Simulation summary

LDA (VWN) gives the Au-Ni-Sn compound AuNi2Sn (No. 225) (with the lattice vectors of PdNi2Sn) a magnetic moment of 0.00 μB per atom. PBEsol predicts that ordered Ga0.2Al0.8Sb (No. 44) ((100) biaxial strain, ε_∥ = +1.5%, ε_⊥ = 0) has a lowest zone-center optical phonon frequency (negative if imaginary) of 49.38 cm-1. PBE+D3(BJ) gives TaSnS4 (P-6m2) a cell volume per atom of 20.3 Å3/atom. PBE gives WP2 (C2/m) a DOS within ~0.2 eV of E_F of 0.296 states/eV per atom.